Within r²SCAN, the Cl_{S}-H_{i} associate in 2H-MoS2 (2H polytype, at the measured lattice, charge 0, Cs symmetry) is found to have a H–Mo bond length at the defect of 1.618 angstrom and a net spin magnetic moment of 0 μB.